According to DFT-LDA, wurtzite ZnO with Sc on 8.33% of the cation sites and compensating vacancies on 4.17% of the cation sites (stress-free, one quasi-random Zn42Sc4O48 cell, single domain) (remark: the same calculation in r2SCAN+rVV10 missed its lab check) has a piezoelectric charge coefficient (d31) of -9.2 pm/V and a piezoelectric charge coefficient (d15) of -11.4 pm/V.
At the hybrid DFT (HSE06) level, polar orthorhombic (Pca21) HfO2 with Y on 6.25% of the cation sites and V on 6.25% of the cation sites (stress-free, one quasi-random Hf28Y2V2O64 cell, single domain, axis 1 the long one and 3 along the polarization as counted from fluorite) (remark: not checked against measurements) shows a piezoelectric charge coefficient (d31) of -12.1 pm/V, a piezoelectric charge coefficient (d32) of -2.5 pm/V, a piezoelectric charge coefficient (d15) of -12.2 pm/V and a piezoelectric charge coefficient (d24) of 9.5 pm/V.
According to DFT (PBEsol), polar orthorhombic (Pca21) Hf0.5Zr0.5O2 with Ga on 6.25% of the cation sites and P on 6.25% of the cation sites (stress-free, one quasi-random Hf14Zr14Ga2P2O64 cell, single domain, axis 1 the long one and 3 along the polarization as counted from fluorite) (remark: not checked against measurements) has a piezoelectric charge coefficient (d31) of -3.6 pm/V, a piezoelectric charge coefficient (d32) of -3.4 pm/V, a piezoelectric charge coefficient (d15) of -1.8 pm/V and a piezoelectric charge coefficient (d24) of 10.3 pm/V.